When Sr3HgV12O32 [C2/m] is calculated with r²SCAN+U, the cell volume per atom is 13.9 Å3/atom.
When Ga2Al2GeO8(20-1) surface [C2/m] is calculated with r²SCAN, the ionization potential is 8.24 eV.
When HgZn2Se3(101) surface [Cc] is calculated with r²SCAN, the surface energy per unit area is 0.33 J m-2.
When luzonite-type InGa3P4 [P-43m] is calculated with HSE, the calculated smallest valence-to-conduction band separation at the same k-point is 2.05 eV and the calculated Eg (with SOC) is 2.01 eV.